DFT results

| Formula | Symmetry | Case | Theory | Remark | Result |
|---|---|---|---|---|---|
| TiCu3In4 | P4/mmm | - | HSE | - | formation energy -0.01 eV atom⁻¹ |
| Cs2MoOBr5 | I4mm | biaxially strained by -1.5% in the (001) plane | r²SCAN | - | magnetic moment 0.11 μB/atom |
| Pb3GeSi6 | R3m | - | PET-OMat-S (machine-learned potential) | - | G_H 26.23 GPa; VRH-averaged elastic modulus E 66.99 GPa; elastic modulus C11 86.43 GPa; elastic modulus C12 33.06 GPa; elastic modulus C13 28.05 GPa; elastic modulus C33 99.66 GPa |
| TaMoSe2Te2 | P3m1 | biaxially strained by -0.8% in the (0001) plane | rVV10 | - | electronic density of states near the Fermi level (within about 0.2 eV) 0.524 states/eV per atom; strain energy per atom 1.639 meV atom⁻¹; average in-plane normal stress (+ tensile, − compressive) -1.293 GPa |
| Zr2TiNbGe2 | P-4m2 | - | DFT-LDA | - | mean atomic volume 17.4 Å³/atom |
| InBiTa2O8 | P-1 | +1.6% biaxial (001) strain at constant perpendicular cell length | GGA-PBEsol | - | calculated E_g^dir 3.088 eV |
| BAl4As5 | I-4 | - | HSE | - | calculated E_g 1.89 eV |
| Ga2Se5 | I4/m | - | SevenNet-0 (machine-learned potential) | - | G_H 13.26 GPa; VRH-averaged elastic modulus E 32.30 GPa; elastic modulus C11 27.66 GPa; elastic modulus C12 6.13 GPa; elastic modulus C13 13.32 GPa; elastic modulus C33 72.13 GPa |
| MgAl2O4 spinel | - | [111] axis strained uniaxially by +1.2% | DFT-LDA | - | strain energy per atom 1.525 meV atom⁻¹; uniaxial stress (tension positive) 4.352 GPa |
| Y4HfZrZn6 | C2/m | - | GGA-PBEsol | - | mean atomic volume 20.2 Å³/atom |
| cubic antiperovskite Ca3GeO | Pm-3m | +1.5% [001] uniaxial strain, lateral dimensions fixed | BEEF-vdW | - | min. optical phonon freq. at Γ (imag. as negative) 79.96 cm⁻¹ |
| Ca5B3O9F | Cm | at 4 GPa | GGA-PBEsol | without LO-TO splitting | maximum zone-center phonon frequency (no LO-TO splitting) 1353 cm⁻¹ |
| ordered Mg0.5Zn0.5O | P6_3mc | 6 GPa | PBEsol on HSE06 bands + spin-orbit coupling | - | orientation-averaged electron mobility at 300 K 220.2 cm2/V·s; mobility of electrons within the basal plane at T = 300 K 241.5 cm2/V·s; electron mobility parallel to c at 300 K 177.7 cm2/V·s |
| AgAl3As2Se2 | P-4m2 | - | GGA-PBEsol | - | mean atomic volume 23.6 Å³/atom |
| TaTi3CN | Imm2 | - | HSEsol+SOC | - | electronic density of states near the Fermi level (within about 0.2 eV) 0.285 states/eV per atom |
| GeSi2C2Sn | P3m1 | - | TPSS | doubtful: it includes the strain energy of another functional's geometry | formation energy 0.44 eV atom⁻¹ |
| HfSnSe2Te2 | P-3m1 | [0001] axis strained uniaxially by -3.6% | HSE06+D3(BJ) | without LO-TO splitting | maximum zone-center phonon frequency (no LO-TO splitting) 254 cm⁻¹ |
| MoNb2TaC4 | Pmmm | - | PET-MAD-S 1.6 (machine-learned potential) | - | G_H 126.6 GPa; VRH-averaged elastic modulus E 325.4 GPa; ν_H 0.286; longitudinal sound speed in the polycrystalline material 6.623 km s⁻¹; transverse elastic wave velocity in the polycrystal 3.628 km s⁻¹; Debye temperature from elastic constants 541.1 K |
| PdTl2F6 | Fm-3m | [110] axis strained uniaxially by -0.75% | r²SCAN | - | D_calc 6.711 g/cm³; average nearest-neighbor distance 2.161 Å; minimum distance from F to its nearest neighbors 1.918 Å; longest F–neighbour distance in the first coordination sphere 1.919 Å; mean lateral strain ε_lat 0.272 % |
| LuScTe2BrCl | Pmm2 | - | rVV10 | without LO-TO splitting | maximum zone-center phonon frequency (no LO-TO splitting) 259 cm⁻¹ |
| YTiO | P4/nmm | - | GGA-PBEsol | - | formation energy -1.99 eV atom⁻¹ |
| GaAl3N3P | Amm2 | 3 GPa | GGA-PBEsol | - | mean atomic volume 12.5 Å³/atom |
| LaAl2Si2 | P-3m1 | biaxially strained by +3% in the (0001) plane | HISS | - | electronic density of states near the Fermi level (within about 0.2 eV) 0.298 states/eV per atom; strain energy per atom 16.25 meV atom⁻¹; average in-plane normal stress (+ tensile, − compressive) 3.782 GPa |
| TiMo7 | Im-3m | - | r²SCAN | - | D_calc 9.574 g/cm³; average nearest-neighbor distance 2.726 Å; lattice parameter a 6.296 Å; average nearest-neighbor distance at the 8-coordinate Ti site 2.726 Å |
| K2NaLiSSe | Pmm2 | - | PET-OMAD-S (machine-learned potential) | - | ΔH_mix relative to K2Li2SSe (P4mm) and K2Na2SSe (P4mm) 26.80 meV atom⁻¹ |
| VIr5 | P4/mmm | constrained to the VPt5 lattice | HSE | - | calculated E_g 0.00 eV |
| Rb2KTeH | P4/mmm | [100] axis strained uniaxially by +1% | GGA-PBEsol | - | strain energy per atom 0.327 meV atom⁻¹; uniaxial stress (tension positive) 0.319 GPa |
| Mo2SnS6 | P-3m1 | - | PBEsol+SOC | - | electronic density of states near the Fermi level (within about 0.2 eV) 0.274 states/eV per atom |
| B2PAs | P-4m2 | 16 GPa | r²SCAN | - | mean atomic volume 11.6 Å³/atom |
| BaAuSi | P6_3/mmc | - | AM05 | - | formation energy -0.60 eV atom⁻¹ |
| ZrPdGe | P-62m | - | MACE-MPA-0 (machine-learned potential) | - | mean atomic volume 17.4 Å³/atom |
| PdAu2Zn2 | R-3m | at 6 GPa | vdW-DF-cx | - | electronic density of states near the Fermi level (within about 0.2 eV) 0.215 states/eV per atom |